{"formula": "hcp Ba", "sg": "P63/mmc", "case": "(10-10) surface, 3.8 Å film", "xc": "TM", "remark": "doubtful: it includes the strain energy of another functional's geometry", "specific surface energy [J m⁻²]": 0.5}